DFT results

Crystal & System & Theory & Remark & Result \\
\hline
decomposition of surface-bound CH2CHCH2 to surface-bound CH2CHCH and hydrogen adatom on Rh(111) & - & harmonic transition-state theory on r2SCAN+rVV10//rev-vdW-DF2 & the same calculation in rev-vdW-DF2 missed its lab check on barriers; the slab's lower magnetic state isn't used & 200 °C forward rate constant, log10(k/s⁻¹) 8.6; 300 °C forward rate constant, log10(k/s⁻¹) 9.3; 400 °C forward rate constant, log10(k/s⁻¹) 9.7; log10 of the backward rate constant in site⁻¹ s⁻¹ at 300 °C and unit coverages 8.5 \\
the reaction SiN(CH3)2* + H* → HN(CH3)2* + Si* on Ni/Si-terminated NiSi(111) & - & harmonic transition-state theory on RPBE//rev-vdW-DF2 & the saddle is only one stage's, and another may be higher; a much lower path may exist; DFT didn't follow the whole path & log10(kf/s⁻¹) at 200 °C, per site at unit coverages -4.3; log10(kf/s⁻¹) at 300 °C, per site at unit coverages -1.1; log10(kf/s⁻¹) at 400 °C, per site at unit coverages 1.2; log10 of the backward rate constant in site⁻¹ s⁻¹ at 300 °C and unit coverages -1.8 \\
the reaction Rh(CH2CHCH2)2(CH2CHCH)* → Rh(CH2CHCH2)2* + CH2CHCH* on Al/Rh-terminated RhAl(110) & - & harmonic transition-state theory on optB88-vdW//rev-vdW-DF2 & the same calculation in rev-vdW-DF2 missed its lab check on barriers & 200 °C forward rate constant, log10(k/s⁻¹) 9.3; 300 °C forward rate constant, log10(k/s⁻¹) 10.1; 400 °C forward rate constant, log10(k/s⁻¹) 10.7; log10 of the backward rate constant in site⁻¹ s⁻¹ at 300 °C and unit coverages 7.5 \\
decomposition of adsorbed Co(CH2CHCH2)(CO) to adsorbed Co(CH2CHCH2) and adsorbed CO on Co/Si-terminated CoSi(100) & - & harmonic transition-state theory on RPBE//rev-vdW-DF2 & - & 200 °C forward rate constant, log10(k/s⁻¹) 10.7; 300 °C forward rate constant, log10(k/s⁻¹) 11.2; 400 °C forward rate constant, log10(k/s⁻¹) 11.6; log10 of the backward rate constant in site⁻¹ s⁻¹ at 300 °C and unit coverages 8.1 \\
reaction Ru(tmm)(CO)3* + O* → Ru(tmm)(CO)2* + CO2* on Ru(10-15) & tmm: trimethylenemethane & harmonic transition-state theory on rev-vdW-DF2 & this method missed its lab check on barriers; the path may rise further; only an estimate, as no saddle converged & log10(kf/s⁻¹) at 200 °C, per site at unit coverages 0.8; log10(kf/s⁻¹) at 300 °C, per site at unit coverages 2.9; log10(kf/s⁻¹) at 400 °C, per site at unit coverages 4.5; log10 of the backward rate constant in site⁻¹ s⁻¹ at 300 °C and unit coverages 3.1 \\
decomposition of adsorbed Ti(HCl)NCl2 to adsorbed TiNCl2 and adsorbed HCl on N/Ti-terminated TiN(100) & - & harmonic transition-state theory on RPBE//rev-vdW-DF2 & a bond is so stretched that an adsorbate may be little more than its pieces; freeing the products takes more than this barrier; a reactant or product has no intact minimum & 200 °C forward rate constant, log10(k/s⁻¹) 13.0; 300 °C forward rate constant, log10(k/s⁻¹) 13.0; 400 °C forward rate constant, log10(k/s⁻¹) 13.0 \\
TiBr4(ads) + AlI2(ads) → AlBrI2(ads) + TiBr3(ads) on Al-terminated γ-TiAl(110) & - & harmonic transition-state theory on optB88-vdW//rev-vdW-DF2 & the same calculation in rev-vdW-DF2 missed its lab check on barriers; further bonds break past the saddle & log10(kf/s⁻¹) at 200 °C, per site at unit coverages 10.0; log10(kf/s⁻¹) at 300 °C, per site at unit coverages 10.5; log10(kf/s⁻¹) at 400 °C, per site at unit coverages 10.8; log10 of the backward rate constant in site⁻¹ s⁻¹ at 300 °C and unit coverages 12.0 \\
decomposition of surface-bound CH2 to surface-bound CH and hydrogen adatom on Co(0001) & - & harmonic transition-state theory on optB88-vdW//rev-vdW-DF2 & the same calculation in rev-vdW-DF2 missed its lab check on barriers & 200 °C forward rate constant, log10(k/s⁻¹) 11.3; 300 °C forward rate constant, log10(k/s⁻¹) 11.6; 400 °C forward rate constant, log10(k/s⁻¹) 11.8; log10 of the backward rate constant in site⁻¹ s⁻¹ at 300 °C and unit coverages 8.2 \\